| Compound | Symmetry | System | Theory | Remark | Result | measured |
|---|---|---|---|---|---|---|
| GaSbBN3 | P3m1, #156 | - | PET-OMAD-S (machine-learned potential) | - | lowest optical phonon at the zone centre (negative if imaginary) -53.78 cm⁻¹ | - |
| AlN | - | - | r2SCAN+D3(BJ) | - | lowest optical phonon at the zone centre (negative if imaginary) 249.6 cm⁻¹; mean electronic relative permittivity 4.186 | electronic permittivity = 4.6 |
| WPCl | - | 2D slab | PET-OMat-S (machine-learned potential) | - | lowest optical phonon at the zone centre (negative if imaginary) 187.6 cm⁻¹ | - |
| Ag4CuNiSn2 | P-4m2, #115 | - | PET-OMat-S (machine-learned potential) | - | lowest optical phonon at the zone centre (negative if imaginary) 52.39 cm⁻¹ | - |
| TiSiO4 | Cmmm, #65 | - | GGA-PBEsol | doubtful | lowest optical phonon at the zone centre (negative if imaginary) 91.96 cm⁻¹ | - |
| InTe | R3m, #160 | lattice fixed to that of InSe | PBE+D3(BJ) | - | lowest optical phonon at the zone centre (negative if imaginary) 35.56 cm⁻¹ | - |
| InScO3 | R32 | - | SevenNet-l3i5 (machine-learned potential) | - | lowest optical phonon at the zone centre (negative if imaginary) 148.7 cm⁻¹ | - |
| SnS2 | - | 2D slab | PET-MAD-S 1.6 (machine-learned potential) | - | lowest optical phonon at the zone centre (negative if imaginary) 190.8 cm⁻¹ | - |
| SrSbSe3 | R-3 | - | PET-OMAD-S+D3(BJ) (machine-learned potential) | - | lowest optical phonon at the zone centre (negative if imaginary) 32.35 cm⁻¹ | - |
| TiCoPd3Si10 | R3m, #160 | - | PET-OMat-S (machine-learned potential) | - | lowest optical phonon at the zone centre (negative if imaginary) 39.04 cm⁻¹ | - |
| YSc2InN4 | I-4m2 | - | PET-MAD-S 1.6 (machine-learned potential) | - | lowest optical phonon at the zone centre (negative if imaginary) 148.9 cm⁻¹ | - |
| W3GeV5 | Fmm2, #42 | - | SevenNet-0 (machine-learned potential) | - | lowest optical phonon at the zone centre (negative if imaginary) 64.24 cm⁻¹ | - |